DFT results

crystal  space group  system  method  remark  result
tantalum phosphide Ta5P3  #62  -  optB88-vdW//rev-vdW-DF2  not checked against measurements  heat of formation at 298 K from solid tantalum and black phosphorus, with harmonic phonons -0.718 eV per atom
amorphous SiOₓ with x = 1.5 (modelled as Si44O66)  -  reaction Si-O + HF → Si-F + H-O of one molecule with one Si-O bond, mean over 3 typical bonds  r2SCAN on r2SCAN+rVV10 geometries  the same calculation in r2SCAN+rVV10 missed its lab check on reaction energies; the glass is a bond-switching model  net reaction energy E_rxn (reference: molecule in vacuum and empty glass matrix, negative values favorable) 0.38 eV
polar orthorhombic (Pca21) ZrO2 with Al on 6.25% of the cation sites and W on 3.12% of the cation sites  -  stress-free, one quasi-random Zr29Al2WO64 cell, single domain, axis 1 the long one and 3 along the polarization as counted from fluorite  LDA  not checked against measurements  elastic constant C44 80 GPa; elastic constant C55 80 GPa; elastic constant C66 116 GPa
the gas-phase reaction cyclo[C(CH2CH3)CH2CH2CH2CH2CH] → cyclo[C(CH2CH3)CHCH2CH2CHCH] + H2  -  -  transition-state theory on PBE0-D3(BJ) with Lindemann falloff  the same calculation in ωB97M-V missed its lab check on main-group rates  base-10 logarithm of the reaction rate constant in s⁻¹ at 300 °C in N2 at 100 Pa -9.6